Simulation summary

Calculations on the reaction Ru(EtCp)2 → C14H17Ru* + H* (by C-H scission; Ru(EtCp)2 = bis(ethylcyclopentadienyl)ruthenium) at a full inhibitor layer of butylphosphonic acid (bound by BuPO3H2 → PC4H10O3* + ½ H2; 5.4 per nm²), less one molecule per cell, on clean W(110) (1.48 nm² periodic slab model) with r²SCAN+rVV10 (remark: an unconfirmed saddle; the reference layer relaxed to a lower form) yield a transition-state Bader charge of the reacting W atom of 0.32 e, a transition-state Bader charge of the reacting C atom of -0.23 e and a transition-state Bader charge of the reacting H atom of -0.20 e.